- adlayer of TiCp on Si-terminated TiSi(210) (axes b < c < a), supercell area of 0.97 nm²: optB88-vdW//rev-vdW-DF2 (remark: not checked against measurements) mean reaction energy per adsorbate for forming the adlayer from Ti(s), CH4(g) and H2(g), at 1.0 nm⁻² 4.19 eV, mean reaction energy per adsorbate for forming the adlayer from Ti(s), CH4(g) and H2(g), at 2.1 nm⁻² 4.14 eV, mean reaction energy per adsorbate for forming the adlayer from Ti(s), CH4(g) and H2(g), at 4.1 nm⁻² 4.14 eV
- NH2 adlayer on the Si-terminated TaSi2(10-12) surface, supercell area of 1.53 nm²: RPBE//rev-vdW-DF2 (remark: not checked against measurements; the surface itself rearranges; lies above a mixture of thinner and denser layers in rev-vdW-DF2) adlayer formation energy per adsorbate at 13.8/nm², with gaseous NH3 and H2 as reference states 0.17 eV